Relaxed structures from a DFT study of these cases:
- tricarbonyl(trimethylenemethane)ruthenium adsorbed on a full inhibitor layer of (dimethylamino)trimethylsilane (bound by SiMe3(NMe2) → SiC5H14N* + ½ H2; 1.9 per nm²) on bare Cu(110)
- the reaction Ru(tmm)(CO)3 → Ru(tmm)(CO)2* + CO* (Ru(tmm)(CO)3 = tricarbonyl(trimethylenemethane)ruthenium) at a full inhibitor layer of (dimethylamino)trimethylsilane (bound by SiMe3(NMe2) → SiC5H14N* + ½ H2; 1.9 per nm²) on bare Cu(110)
- the reaction Ru(tmm)(CO)3 → Ru(CO)3* + tmm* (Ru(tmm)(CO)3 = tricarbonyl(trimethylenemethane)ruthenium) at a full inhibitor layer of (dimethylamino)trimethylsilane (bound by SiMe3(NMe2) → SiC5H14N* + ½ H2; 1.9 per nm²) on bare Cu(110)
- tricarbonyl(trimethylenemethane)ruthenium adsorbed on a full inhibitor layer of (dimethylamino)trimethylsilane (bound by SiMe3(NMe2) → SiC5H14N* + ½ H2; 1.9 per nm²), less one molecule per cell, on bare Cu(110)
- the reaction Ru(tmm)(CO)3 → Ru(CO)3* + tmm* (Ru(tmm)(CO)3 = tricarbonyl(trimethylenemethane)ruthenium) at a full inhibitor layer of (dimethylamino)trimethylsilane (bound by SiMe3(NMe2) → SiC5H14N* + ½ H2; 1.9 per nm²), less one molecule per cell, on bare Cu(110)

They can include metastable forms and reference structures, such as a clean host or a free molecule. Learned potentials proposed many of the starting structures, and made any amorphous part.

A slab (C12Cu72H20NO3RuSi), relaxed in r2SCAN+rVV10 with the first 24 atoms held:
110
Lattice="10.07 0 0 0 10.6809 0 0 0 25" pbc="T T F"
Cu 1.259 1.78 6
Cu 3.776 1.78 6
Cu 6.294 1.78 6
Cu 8.811 1.78 6
Cu 1.259 5.34 6
Cu 3.776 5.34 6
Cu 6.294 5.34 6
Cu 8.811 5.34 6
Cu 1.259 8.901 6
Cu 3.776 8.901 6
Cu 6.294 8.901 6
Cu 8.811 8.901 6
Cu 0 0 7.259
Cu 2.518 0 7.259
Cu 5.035 0 7.259
Cu 7.552 0 7.259
Cu 0 3.56 7.259
Cu 2.518 3.56 7.259
Cu 5.035 3.56 7.259
Cu 7.552 3.56 7.259
Cu 0 7.121 7.259
Cu 2.518 7.121 7.259
Cu 5.035 7.121 7.259
Cu 7.552 7.121 7.259
Cu 1.263 1.783 8.504
Cu 3.774 1.79 8.501
Cu 6.285 1.782 8.511
Cu 8.812 1.777 8.495
Cu 1.257 5.336 8.487
Cu 3.771 5.334 8.497
Cu 6.303 5.348 8.501
Cu 8.817 5.336 8.503
Cu 1.258 8.907 8.498
Cu 3.771 8.904 8.49
Cu 6.298 8.893 8.476
Cu 8.811 8.907 8.495
Cu 0.009 7.128 9.746
Cu 5.029 7.115 9.734
Cu 5.032 10.665 9.742
Cu 0.004 0.013 9.788
Cu 2.519 0.007 9.774
Cu 2.517 3.557 9.806
Cu 5.051 3.582 9.771
Cu 7.543 3.559 9.76
Cu 10.069 3.557 9.779
Cu 2.51 7.122 9.763
Cu 7.575 7.115 9.804
Cu 7.539 10.677 9.762
Cu 3.789 1.798 10.988
Cu 8.799 1.784 11.007
Cu 1.275 5.297 10.97
Cu 3.788 5.335 11.028
Cu 8.794 5.377 11.035
Cu 3.726 8.87 11.026
Cu 6.32 8.852 10.96
Cu 8.838 8.883 11.005
Cu 1.246 1.789 11.055
Cu 6.287 1.755 11.078
Cu 6.325 5.396 11.072
Cu 1.262 8.975 11.059
Cu 5.002 7.133 12.143
Cu 5.092 10.512 12.135
Cu 5.118 3.622 12.247
Cu 7.576 3.576 12.174
Cu 10.022 3.559 12.233
Cu 0.053 7.119 12.154
Cu 2.46 7.079 12.229
Cu 7.569 10.618 12.228
Cu 9.971 0.009 12.286
Cu 2.518 0.059 12.286
Cu 2.602 3.526 12.392
Cu 7.613 7.241 12.394
Ru 4.219 1.616 13.599
C 1.125 6.355 13.766
C 8.453 0.044 14.019
H 5.814 9.036 14.041
C 2.461 1.13 14.115
C 10.039 4.131 14.146
C 1.165 4.926 14.066
H 0.168 6.789 14.099
H 9.398 0.575 14.243
H 5.469 7.291 14.224
H 7.684 0.78 14.303
C 5.171 3.144 14.288
C 2.427 4.345 14.307
H 1.91 6.892 14.317
H 9.12 4.66 14.367
H 3.265 5.025 14.428
N 7.508 7.825 14.481
H 0.833 8.881 14.485
C 6.068 8.138 14.61
H 0.075 3.189 14.684
O 1.541 1.076 14.845
H 7.217 5.766 14.889
H 2.454 3.477 14.952
C 4.792 0.646 15.077
O 5.644 3.872 15.072
Si 8.496 9.243 15.128
C 7.738 6.624 15.32
H 8.799 6.4 15.393
C 0.231 8.856 15.396
H 5.772 8.28 15.655
H 0.437 7.939 15.947
H 0.573 9.69 16.016
O 5.034 0.126 16.077
H 7.35 6.776 16.335
C 7.878 9.565 16.869
H 6.806 9.693 16.983
H 8.352 10.488 17.216
H 8.209 8.767 17.539
